Simulation summary

Within RPBE, a (010)-oriented surface of TaAlO4 (C2/c) (15.0 Å thick film) (remark: doubtful: it includes the strain energy of another functional's geometry) is found to have a γ_surf of 1.1 J/m2.
Within GGA-PBEsol, a (010)-oriented surface of NbVO4 (P21/c) (4.7 Å thick film) is found to have a γ_surf of 1.0 J/m2.
The (001) surface of rutile TiO2 (P42/mnm) (7.4 Å film) was studied in GGA-PBEsol, where its γ_surf equals 1.8 J/m2. In the lab, TiO2 (rutile, P42/mnm) shows a mean surface energy of 2.2 J/m² (calorimetry).
The (110) surface of zinc-blende GaSb (F-43m) (8.6 Å film) was studied in PBE+D3(BJ) (remark: doubtful: it includes the strain energy of another functional's geometry), where its γ_surf equals 0.7 J/m2.
Within PET-OMat-S (machine-learned potential), a (11-20)-oriented surface of WC-type NbN (7.3 Å thick film) is found to have a γ_surf of 2.7 J/m2.
Within GGA-PBEsol, a (11-20)-oriented surface of LaSr (P-6m2) (3.9 Å thick film) is found to have a γ_surf of 0.7 J/m2.
A (11-20)-oriented surface of hexagonal ZnS (7.7 Å thick film) was studied in Stillinger-Weber (force field), where its γ_surf equals 1.2 J/m2.
Within RPBE, a (100)-oriented surface of Al2Ti (Cmmm) (5.9 Å thick film) (remark: doubtful: it includes the strain energy of another functional's geometry) is found to have a γ_surf of 1.6 J/m2.
Within PET-OMAD-S (machine-learned potential), the (11-20) surface of TlInS2-III (P63/mmc) (7.7 Å film) is found to have a γ_surf of 0.3 J/m2.
Within r²SCAN, a (100)-oriented surface of Pt3W (I4/mmm) (7.8 Å thick film) is found to have a γ_surf of 2.4 J/m2.
A (10-11)-oriented surface of BiLi3 (P63/mmc) (11.2 Å thick film) was studied in GGA-PBEsol (remark: doubtful: it includes the strain energy of another functional's geometry), where its γ_surf equals 0.7 J/m2.
A (110)-oriented surface of Mo5As4 (I4/m) (20.5 Å thick film) was studied in GGA-PBE, where its γ_surf equals 1.0 J/m2.
Within r2SCAN+D3(BJ), a (001)-oriented surface of rutile-type SiO2 (6.7 Å thick film) is found to have a γ_surf of 3.3 J/m2. In experiments on SiO2 (phase not stated), the mean surface energy is 0.287 J/m².
A (100)-oriented surface of In3AsSb2 (Imm2) (4.6 Å thick film) was studied in PET-OMat-S (machine-learned potential), where its γ_surf equals 0.3 J/m2.
Within GGA-PBE, the (100) surface of Ag2CuSn (Pmmn) (7.1 Å film) is found to have a γ_surf of 0.7 J/m2.
Within PET-MAD-S 1.6 (machine-learned potential), a (010)-oriented surface of NbTiSi4 (Amm2) (7.0 Å thick film) is found to have a γ_surf of 2.2 J/m2.
A (110)-oriented surface of NiFeS4 (P2/m) (10.8 Å thick film) was studied in MACE-MPA-0 (machine-learned potential), where its γ_surf equals 0.3 J/m2.
A (11-20)-oriented surface of InCu2AlO4 (P-3m1) (7.8 Å thick film) was studied in PET-MAD-S 1.6 (machine-learned potential), where its γ_surf equals 0.9 J/m2.
Within optB88-vdW, the (10-10) surface of LiC6 (P6/mmm) (3.7 Å film) (remark: doubtful: it includes the strain energy of another functional's geometry) is found to have a γ_surf of 3.7 J/m2.
Within SCAN, a (001)-oriented surface of Sn2CuAu (Pnnm) (8.7 Å thick film) (remark: doubtful: it includes the strain energy of another functional's geometry) is found to have a γ_surf of 0.8 J/m2.
The (10-10) surface of wurtzite GaAs (P63mc) (10.5 Å film) was studied in LDA (remark: doubtful: it includes the strain energy of another functional's geometry), where its γ_surf equals 0.7 J/m2. When GaAs (zinc-blende, F-43m) is measured, the surface energy is 0.86 J/m² ((110) face).
A (110)-oriented surface of PtTiSi (F-43m) (10.4 Å thick film) was studied in rev-vdW-DF2 (remark: doubtful: it includes the strain energy of another functional's geometry), where its γ_surf equals 2.3 J/m2.
Within GGA-PBE, the (010) surface of In2AlPSb2 (Imm2) (4.4 Å film) (remark: doubtful: it includes the strain energy of another functional's geometry) is found to have a γ_surf of 0.4 J/m2.
Within PET-MAD-S 1.6 (machine-learned potential), a (110)-oriented surface of Hg2LaMg (Fm-3m) (7.9 Å thick film) is found to have a γ_surf of 0.8 J/m2.